Simulation summary

MoYN2 (space group R-3m)
functional: r2SCAN meta-GGA
DOS near EF (about ±0.2 eV): 0.403 states/eV per atom
⟨vF⟩: 4.115 10⁵ m/s

Zn2Mn (space group P4/mmm)
functional: PBEsol+SOC
remark: not the ground state
theoretical VBM–CBM gap: 0.00 eV